O vacancy near the interface of amorphous Al2O3 on bixbyite In2O3(001), 0.1 Å into the a-Al2O3 from interface 1 by TASK (remark: one site in one model; a metastable level in HSE06; a nearby site is lower; a lower state of another sort isn't counted; includes a wider rearrangement of the stack; a lower structure may be missing; the same calculation in HSE06 missed its lab check) -> +2/+1 ionization level above the VBM of bixbyite In2O3 2.42 eV